DFT results

- β-CrPO4: r²SCAN+U magnetic moment 0.0 μB per atom
- ordered Hf0.5Ti0.5Ga [I41md]: r²SCAN magnetic moment 0.0 μB per atom
- Y2Ni3RhGe4 [P-4m2]: r²SCAN magnetic moment 0.0 μB per atom
- CuZnV2O7 [C2]: r²SCAN magnetic moment 0.1 μB per atom
- MnAgZn2 [Fm-3m]: r²SCAN magnetic moment 1.0 μB per atom
- Li4PdIrO6 [C2]: r²SCAN magnetic moment 0.1 μB per atom
- LaSc2 [C2/m]: r²SCAN magnetic moment 0.0 μB per atom
- ZnCr2(PO4)2 [C2/c]: r²SCAN+U magnetic moment 0.0 μB per atom
- Ba4U3S10 [I4/mmm]: r²SCAN+rVV10 magnetic moment 0.0 μB per atom
- LaBi3Cr4O12 [Pm]: r²SCAN+U magnetic moment 0.0 μB per atom
- TiV [Pm]: r²SCAN magnetic moment 0.0 μB per atom
- ZrFeAs [I4/mmm]: r²SCAN magnetic moment 0.8 μB per atom
- MnPt9Sb2 [P4/mmm]: r²SCAN magnetic moment 0.4 μB per atom
- Ba12SrCa6 [R-3]: r²SCAN magnetic moment 0.0 μB per atom
- Tl2SrNpSe4 [P2/m]: r²SCAN+rVV10 magnetic moment 0.0 μB per atom
- Cs4KAg3F12 [I4/mmm]: r²SCAN magnetic moment 0.0 μB per atom